{"formula": "Mg5Pd6Sn", "sg": "P2/m", "case": "(001) surface, 19.9 Å film", "xc": "r2SCAN+rVV10", "electronic DOS in a window of about ±0.2 eV centered on the Fermi energy [states/eV per atom]": 0.396}
{"formula": "CaCuSb", "sg": "P6_3/mmc", "case": "Te substitutional on Sb (Te_Sb), substituted fraction x = 1/8", "xc": "r²SCAN", "electronic DOS in a window of about ±0.4 eV centered on the Fermi energy [states/eV per atom]": 0.324}
{"formula": "Gd2BiO2", "sg": "I4/mmm", "case": "(100) surface, 5.8 Å film", "xc": "HSE", "remark": "doubtful", "degree of spin polarisation around EF [%]": 5.11}
{"formula": "Mg5Ag6Al", "sg": "C2/m", "case": "neutral Mg-on-Ag antisite defect (Mg_Ag) (next to 6 Ag, 2 Al and 6 Mg), 24-site supercell", "xc": "HISS", "electronic DOS in a window of about ±0.4 eV centered on the Fermi energy [states/eV per atom]": 0.231}
{"formula": "NbPtAu(001)", "sg": "Cmcm", "case": "9.2 Å slab", "xc": "MS1", "remark": "doubtful: it includes the strain energy of another functional's geometry", "surface energy γ [J m-2]": 2.10}
{"formula": "LaTaGe(100)", "sg": "P4/nmm", "case": "6.1 Å slab", "xc": "optB88-vdW", "WF [eV]": 2.97}
{"formula": "iron trialuminide", "sg": "P4_2/mnm", "xc": "HSE", "theoretical direct gap Eg,dir [eV]": 1.344}
{"formula": "BaAg2GeSSe3", "sg": "P1", "xc": "HSE12+SOC", "theoretical largest energy gap near the Fermi level [eV]": 1.501, "theoretical E_LUMO − E_HOMO [eV]": 1.501}